{"formula": "diamond-cubic germanium", "sg": "Fd-3m, no. 227", "case": "substitutional lithium dopant, q = -3, off-site relaxation to a geometry resembling Li_i + neighboring vacancy", "xc": "HSE06 hybrid DFT", "remark": "rough, as its electronic state depends on the k-points", "length of each of the 3 shortest Li–Ge contacts, counting neighbors of Li and of its unrelaxed position [Å]": 2.48, "lithium–germanium separation for the 4th to 6th nearest Ge atoms in the combined coordination environment of Li and its original site [Å]": 2.66, "lithium–germanium separation for the 7th to 8th nearest Ge atoms in the combined coordination environment of Li and its original site [Å]": 3.07, "d(Li–Ge) for the 9th closest Ge atom among the neighbours of Li and of its initial site [Å]": 3.92, "lithium–germanium separation for the 10th to 12th nearest Ge atoms in the combined coordination environment of Li and its original site [Å]": 5.66}